First-principles data

| Compound | Space group | Case | Theory | Mean lateral strain ε_lat [%] |
|---|---|---|---|---|
| GdCo2Si2 | I4/mmm | -2.4% [001] uniaxial strain | PBE | 0.739 |
| MoFeCo2P2 | P-62m | +1% [0001] uniaxial strain | PBE | -0.277 |